Computed values

Crystal & Case & Theory & Remark & Result \\
\hline
I-42d CuInS2(101) deposited on I-42d AgAlS2(101), fit 2 & - & r2SCAN+rVV10 with dielectric-dependent hybrid r2SCAN band edges & this method missed its lab check & barrier height for holes going from CuInS2 to AgAlS2 1.21 eV; barrier height for electrons going from AgAlS2 to CuInS2 -1.43 eV \\
Te substituting for As at the In0.5Al0.5As/In0.5Ga0.5As(001) heterointerface & 1.44×10¹⁴ per cm² & HSE06 & - & interfacial segregation energy relative to bulk In0.5Ga0.5As 0.06 eV; interfacial segregation energy relative to bulk In0.5Al0.5As -0.21 eV; partitioning energy (bulk In0.5Al0.5As minus bulk In0.5Ga0.5As) 0.27 eV \\
monolayer PtTe2 on 1T-TaSe2 & - & r2SCAN+rVV10 with HSE06 band edges & this method failed a lab check: a barrier's change between two contacts, against spectra & electron barrier height 0.754 eV; hole barrier height -0.103 eV \\
F-43m AlSb(110) deposited on I-42d AgGaTe2(110), fit 3 & - & r2SCAN+rVV10 with dielectric-dependent hybrid r2SCAN band edges & this method missed its lab check & barrier height for holes going from AlSb to AgGaTe2 0.14 eV; barrier height for electrons going from AgGaTe2 to AlSb 0.66 eV \\
P-4m2 InGaP2(112) [zincblende (110)] deposited on I-42d ZnGeAs2(110), fit 2 & - & r2SCAN+rVV10 & not checked against measurements & barrier height for holes going from InGaP2 to ZnGeAs2 -0.42 eV; barrier height for electrons going from ZnGeAs2 to InGaP2 0.37 eV \\
Be on AlGaAs2(110) & - & r2SCAN with HSE06 band edges & this method failed a lab check: a barrier's change between two contacts on one III–V crystal; this method failed a lab check: a barrier's change between two nitrides or other such compounds on Si or Ge & electron barrier height 0.64 eV; hole barrier height 1.10 eV \\
I4/m Ti5Se4(100) on P213 RuSi(110) & - & r2SCAN+rVV10 with HSE06 band edges & this method failed a lab check: a barrier's change between two metals on one substrate & electron barrier height 0.43 eV; hole barrier height 0.27 eV \\
ErS on a GaN(10-10) substrate & - & r2SCAN with HSE06 band edges & this method failed its lab check; 4f levels left out & electron barrier height 0.92 eV; hole barrier height 2.23 eV \\
I-42d CuAlTe2(110) deposited on F-43m CdSe(110) & - & HSE06 & - & barrier height for holes going from CuAlTe2 to CdSe 1.04 eV \\
2D heterostructure GeSe/SnSe2 & - & HSE06 with r2SCAN's spin-orbit shift & unreliable, as it has next to no gap & calculated band gap Eg of SnSe2 1.452 eV; calculated band gap Eg of GeSe 1.819 eV \\
film of I-42m NiSi3P4(100) on P21/m TiS3(001) & - & r2SCAN+rVV10 & - & minimum distance across the interface d_min 3.06 angstrom; interfacial dipole shift 0.12 eV \\
As in place of Si at the interface of TiSi(001) on Si(111) & 1.95×10¹⁴ per cm² & r2SCAN & an idealized interface; this method failed its lab check & electron barrier change due to interface doping, ΦBn(doped) − ΦBn(clean) -0.10 eV \\